{"compound": "InGaZnO4 with an amorphous structure", "system": "O atom (bonded to 2 Ga and 1 Zn; 2.86 Å from the defect) at an O vacancy holding one H (charge +1; as H on metal; the missing O was bonded to 1 In, 1 Ga and 1 Zn; nearest metals Ga at 1.8 Å, Zn at 2.1 Å, In at 2.4 Å, Zn at 3.0 Å and Ga at 3.5 Å)", "method": "HSE06 on r2SCAN geometries", "remark": "such values missed their lab check; a learned potential made the glass; includes a lasting rearrangement of the glass", "¹⁷O QCC (C_Q) [MHz]": 4.91}
{"compound": "La/Cl co-substituted TiO2 (α-PbO2 type, 8 f.u., 1 La replacing Ti and 1 Cl replacing O)", "system": "lowest in energy of the arrangements tried, cell shape and volume relaxed, space group P1", "method": "r2SCAN+rVV10", "remark": "not checked against measurements; the α-PbO2-type cell is partly reconstructed; the α-PbO2-type cell's phonons weren't tested", "min. lattice const. [Å]": 4.884, "median of the lattice constants a, b and c [Å]": 5.012, "largest unit cell length [Å]": 5.666, "V_f.u. [Å^3]": 34.52, "maximum displacement from an ideal lattice site [Å]": 0.95}
{"compound": "amorphous mixed oxide of indium, gallium and zinc in the atomic proportions 1:1:2", "system": "Zn atom (neighbours O at 1.86, 1.88 and 2.00 Å; nearest metal Zn at 3.00 Å; 1.99 Å from the defect) at an O vacancy (charge +1; the missing O was bonded to 2 In and 2 Zn; nearest metals Zn at 2.0 Å, In at 2.1 Å, In at 2.3 Å, Zn at 2.5 Å and In at 3.2 Å)", "method": "LAK on r2SCAN geometries", "remark": "not checked against measurements; a learned potential made the glass; the isotropic part lacks core polarization; this form is never the stable one in HSE06", "⁶⁷Zn isotropic hf coupling [MHz]": 30.4, "zinc-67 principal hyperfine parameter A of smallest magnitude [MHz]": 23.5, "principal value of A(⁶⁷Zn) with the second-largest magnitude [MHz]": 27.0, "largest-magnitude principal value of the ⁶⁷Zn hyperfine tensor [MHz]": 40.8}
{"compound": "amorphous Si3N4 with 4.3 NH2 and 4.3 NH per nm²", "system": "reaction [C4H10N]H* + HfCp(NMe2)3 → [C4H10N]Hf(C5H5)(NMe2)2* + HNMe2 (HfCp(NMe2)3 = (cyclopentadienyl)tris(dimethylamido)hafnium) at a full inhibitor layer of butylamine (bound by BuNH2 → C4H11N*; 1.7 per nm²), less one molecule per cell,, 1.16 nm² cell, gas at 10 Pa", "method": "transition-state theory on optB88-vdW//r2SCAN+rVV10", "remark": "not checked against measurements; its edge-sharing tetrahedra may be unusually reactive; one patch of a glass that a learned potential made; the slab has a lower form; with estimated vibrations", "log10 of the net rate per site in s⁻¹ at 150 °C, for this reaction in the absence of competing ones": 3.3, "log10 of the net rate per site in s⁻¹ at 250 °C, for this reaction in the absence of competing ones": 2.9, "log10 of the net rate per site in s⁻¹ at 350 °C, for this reaction in the absence of competing ones": 1.9}
{"compound": "ditantalum nitride", "space_group": "P-31m", "system": "vacancy-assisted tungsten migration, substitutional on the Ta site, paired with V_Ta", "method": "PBEsol on r2SCAN geometries", "remark": "not checked against measurements; activation energies built on it missed their lab check", "E_m in the (001) plane [eV]": 3.82, "E_m (3D), upper bound [eV]": 4.26, "energy of the highest solute–vacancy exchange transition state above the lowest-energy solute–vacancy pair [eV]": 3.82}
{"compound": "a free-standing (011) film of 8 cation layers cut from polar orthorhombic (Pca21) ZrO2", "system": "polar axis c, at -3% biaxial strain, bare, faces named by its polarization as cut", "method": "one-shot HSE06 on r2SCAN+rVV10 orbitals and geometries", "remark": "not checked against measurements; the film left that phase as it relaxed, and what it became depends on the search", "surface excess energy per unit area, averaged over both sides and referenced to the equally strained crystal [J m-2]": 1.065, "excess energy over the strain-free bulk monoclinic polymorph (P21/c) [meV per cation]": 425.1}
{"compound": "conversion of adsorbed CHC and adsorbed oxygen into adsorbed C2 and adsorbed OH on Cu(111)", "method": "r2SCAN+rVV10//rev-vdW-DF2", "remark": "the same calculation in rev-vdW-DF2 missed its lab check", "barrier height from the separately adsorbed reactants [eV]": 0.98}
{"compound": "(2×1) Si(100) with F on every dimer atom, one each", "system": "etch step (*Ge)(*Si)(*SiF)SiF → the surface without it + SiF2(g) (SiF2 leaving, with its neighbour's F; Ge in place of one of the site's Si neighbours), periodic surface cell, 1.18 nm² in area", "method": "rev-vdW-DF2//r2SCAN+rVV10", "remark": "r2SCAN+rVV10 missed its lab check on barriers; a spin crossing wasn't calculated; for the first to leave a perfect terrace; the products lie above the transition state; the saddle covers only part of the step", "activation energy E_a [eV]": 3.67, "maximum energy climb along the path through desorption, from any state to a later one [eV]": 3.92}
{"compound": "AlN(10-10) with one NH2 on each surface Al atom and one H on each surface N atom", "system": "surface N atom (bonded to 2 H and Al; accepting 2 H bonds from N, donating an H bond to N; level with the surface's top heavy atom; one of 6 alike)", "method": "r2SCAN on r2SCAN+rVV10 geometries", "Bader charge on N in the ground state [e]": -1.61, "N Bader charge (core-hole state, incl. hole charge) [e]": -1.40}
{"compound": "clean Al(111)", "system": "recoil ejection of Al from the surface, outermost Al atom (9 Al–Al bonds to the surface) given a recoil energy of 4.55 eV along the outward normal, 0.83 nm² cell, 0 K, single trajectory", "method": "r2SCAN molecular dynamics", "potential energy gain after 81.32 fs [eV]": 3.38, "potential energy gain after 102.86 fs [eV]": 3.82}
{"compound": "a single Mo adatom on monolayer WSe2", "method": "HSE06//r2SCAN+rVV10", "remark": "the same calculation in r2SCAN+rVV10 missed its lab check on barriers", "hopping barrier along the easiest diffusion direction [eV]": 0.028}
{"compound": "otherwise H-covered Ge(110)", "system": "band of the Ge-H stretch of GeH bonded to three Ge (2 modes per cell) at the reacting site before the step Si2H6(g) → Si2H5* + H* (at two bonded surface atoms (bare Ge and bare Ge)), 1.4 nm² cell", "method": "DFT (PBEsol)", "mean internuclear distance r of the bonds taking part in the stretch [Å]": 1.555}
{"compound": "rutile TiO2 with 3 substitutional Ga_Ti and 1 interstitial Ga in 16 formula units", "system": "lowest-energy configuration found, relaxed to zero stress, space group P1, parent rutile axes with a ≤ b", "method": "r2SCAN+rVV10", "remark": "not checked against measurements; the rutile cell can't hold a distortion that may lower it; undoped rutile TiO2 comes out much too soft; includes local shifts around the defects", "mean Ti polar displacement ⟨u_a⟩ [Å]": 0.013, "average b-axis polar displacement of titanium atoms [Å]": 0.006, "c component of the average Ti polar displacement [Å]": 0.016, "polarization estimated from nominal ionic charges [μC/cm2]": 3.1}
{"compound": "α-cristobalite SiO2(101) surface with a single-silanol density of 4.9 nm⁻²", "system": "reaction O-AlMe2* → O-Al(CH2)* + CH4 (hydrogen transfer between ligands; following O-H* + AlMe3 → O-AlMe2* + CH4; the grafted Al is bonded to one O and one OH of the surface), slab model with a 1.63 nm² lateral cell", "method": "r2SCAN+rVV10", "remark": "other bonds change too", "zero-point energy correction to the reaction energy to the separated products [eV]": 0.01}
{"compound": "HCOOH adsorbed on C-precovered Rh(111) with 4.0 C atoms per nm²", "system": "slab area 1.01 × 10⁻¹⁴ cm² per cell", "method": "rev-vdW-DF2", "remark": "this method missed its lab check on clean surfaces", "energy of adsorption (negative = exothermic) [eV]": -0.79}
{"compound": "the first intermediate in the aqueous cleavage of the Si-O bond of SiH(OSiH3)2-OSiH3 (a cluster model of hydrogen silsesquioxane) by acid hydrolysis with H3O⁺", "system": "3 further explicit waters, etchant at 1 mol/L, associative path; at this point: adduct", "method": "B3LYP-D4/C-PCM", "Si(central)–O(leaving) bond length [Å]": 1.634}
{"compound": "the gas-phase dissociative electron attachment e⁻ + Si(NCO)3 → Si(NCO)2⁻ + NCO", "method": "PBE0-D3(BJ)//ωB97X-D3(BJ)", "remark": "not checked against measurements", "minimum energy thermochemically required for the reaction at 0 K [eV]": 2.06}
{"compound": "pair of neutral I and Bi atoms in vacuum", "system": "lowest-energy electronic solution found, vs. two non-interacting atoms", "method": "scalar-relativistic r2SCAN", "remark": "not checked against measurements; lacks spin-orbit coupling, which matters here", "two-body interaction energy at 2 Å separation [eV]": 5.946, "two-body interaction energy at 2.2 Å separation [eV]": 0.985, "two-body interaction energy at 2.4 Å separation [eV]": -1.298, "two-body interaction energy at 2.6 Å separation [eV]": -2.189}
{"compound": "thermal ALD of Ru on Ru(10-11) from RuO4, then HCOOH", "system": "doses: 10 Pa for 2 s then 100 Pa for 10 s, with 5 s purges", "method": "a mean-field microkinetic model on optB88-vdW//rev-vdW-DF2 (worse than guessing on published processes)", "remark": "this model missed its lab check; no growth of Ru, with solid RuO2 favoured; that may be false, as this functional puts deposition too far uphill", "net growth per cycle (GPC) of Ru at 100 °C [atoms/nm²]": 0.00, "net growth per cycle (GPC) of Ru at 200 °C [atoms/nm²]": 0.00}
{"compound": "amorphous HfO2 surface with an OH density of 6.7 nm⁻²", "system": "reaction O-H* + SiMe3(NHSiMe3) → O-SiMe3* + SiMe3(NH2) (SiMe3(NHSiMe3) = hexamethyldisilazane), 1.19 nm² supercell, gas pressure 10 Pa", "method": "transition-state theory on HSE06-D3(BJ)//r2SCAN+rVV10", "remark": "r2SCAN+rVV10 missed its lab check on sticking probabilities; a lower path may exist; one patch of a glass that a learned potential made", "log10 of the net rate per site in s⁻¹ at 150 °C, for this reaction in the absence of competing ones": -1.9, "log10 of the net rate per site in s⁻¹ at 250 °C, for this reaction in the absence of competing ones": -2.0, "log10 of the net rate per site in s⁻¹ at 350 °C, for this reaction in the absence of competing ones": -2.2, "log10 of the net rate per site in s⁻¹ at 450 °C, for this reaction in the absence of competing ones": -2.3}
{"compound": "Hf0.5Zr0.5O2 (orthorhombic, (100) orientation) on SiO2 (amorphous)", "system": "O atom (bonded to 2 Si at 1.65 Å with an angle of 113°; 1.6 Å into the amorphous SiO2 from the interface) in a stack", "method": "r2SCAN ΔSCF on HSE06 geometries", "remark": "atoms' shifts narrowly missed their lab check; one small model of the interface; the alloy is an ordered stand-in; includes this model's interface dipole", "ΔBE(O 1s) vs. the o-Hf0.5Zr0.5O2 interior mean [eV]": 1.61}
{"compound": "pair of neutral V and Hf atoms in vacuum", "system": "lowest-energy electronic solution found, vs. two non-interacting atoms", "method": "scalar-relativistic ωB97M-V", "remark": "not checked against measurements", "two-body interaction energy at 0.3 Å separation [eV]": 9237.2, "two-body interaction energy at 0.35 Å separation [eV]": 6144.8, "two-body interaction energy at 0.4 Å separation [eV]": 4177.7, "two-body interaction energy at 0.45 Å separation [eV]": 2899.6, "two-body interaction energy at 0.5 Å separation [eV]": 2065.0, "two-body interaction energy at 0.6 Å separation [eV]": 1117.0}
{"compound": "W(110) surface reaction step WOF4(s) + BH2(s) → WOF3(s) + BH2F(s), with (s) denoting an adsorbed surface species", "method": "harmonic transition-state theory on rev-vdW-DF2", "remark": "this method missed its lab check on barriers", "log10 of the forward rate constant in s⁻¹ at 200 °C, per site at unit coverages": 4.1, "log10 of the forward rate constant in s⁻¹ at 300 °C, per site at unit coverages": 5.6, "log10 of the forward rate constant in s⁻¹ at 400 °C, per site at unit coverages": 6.6, "log10 of the reverse rate constant in s⁻¹ at 300 °C, per site at unit coverages": 1.2}
{"compound": "gaseous WCp", "system": "name: (cyclopentadienyl)tungsten", "method": "ωB97X-D3(BJ)", "remark": "a ground state's spin is unsure; a structure keeps a stray imaginary mode", "energy of zero-point vibrations [eV]": 2.245}